Computed values

The (001) surface of HfGeO4 [I41/a] (5.3 Å film) was studied in MACE-MPA-0 (machine-learned potential), where its specific surface energy equals 0.86 J m-2.